First-principles data

Task: estimate the r2SCAN result for Ti diffusion along the Σ11 [1-10] symmetric tilt boundary with a (113) boundary plane in fcc Al (remark: this method missed its lab check; may depend on the cell's width).
Answer: migration barrier of the Ti interstitial or interstitialcy (along [1-10]) 0.69 eV and migration barrier of the Ti interstitial or interstitialcy (along [33-2]) 1.51 eV